DFT results

compound	symmetry	method	result
Np3Rb3S8Zr	R-3m, No. 166	r2SCAN+rVV10	electric field gradient (EFG) Vzz at rubidium nuclei -6.29 ×10²¹ V/m²; rubidium electric field gradient (EFG) asymmetry parameter 0.29; Rb quadrupolar coupling magnitude 20.3 MHz; frequency of the uppermost Rb NQR line 10.3 MHz; electric field gradient (EFG) Vzz at zirconium nuclei 0.93 ×10²¹ V/m²; zirconium electric field gradient (EFG) asymmetry parameter 0.00
At7Sb3Te	P3m1, No. 156	r2SCAN+rVV10	electric field gradient (EFG) Vzz at antimony nuclei -8.25 ×10²¹ V/m²; antimony electric field gradient (EFG) asymmetry parameter 0.05; Sb quadrupolar coupling magnitude 108 MHz; frequency of the uppermost Sb NQR line 32.5 MHz; electric field gradient (EFG) Vzz at tellurium nuclei -3.32 ×10²¹ V/m²; tellurium electric field gradient (EFG) asymmetry parameter 0.00
AgIn3Y4	P4/mmm, No. 123	DFT-r2SCAN	electric field gradient (EFG) Vzz at silver nuclei 3.69 ×10²¹ V/m²; silver electric field gradient (EFG) asymmetry parameter 0.00
C3H9ClOPdS	P2_1/c, No. 14	r2SCAN+rVV10	electric field gradient (EFG) Vzz at oxygen nuclei 15.3 ×10²¹ V/m²; oxygen electric field gradient (EFG) asymmetry parameter 0.06; O quadrupolar coupling magnitude 9.46 MHz; frequency of the uppermost O NQR line 2.83 MHz; electric field gradient (EFG) Vzz at sulfur nuclei -9.93 ×10²¹ V/m²; sulfur electric field gradient (EFG) asymmetry parameter 0.52